r2SCAN+rVV10 predicts that a film of NbC (100) on β-W (100) has a work per unit area to separate the interface into two free surfaces of 3.95 J m⁻², a shortest interatomic distance across the interface of 2.22 angstrom and a contact potential difference Φ(NbC) − Φ(W) of -1.46 eV.
r2SCAN+rVV10 predicts that P31c Si3N4(10-10) on I-42d CuGaS2(101) has a work per unit area to separate the interface into two free surfaces of 1.11 J m⁻², a shortest interatomic distance across the interface of 1.91 angstrom and an interfacial dipole of 0.00361 eV.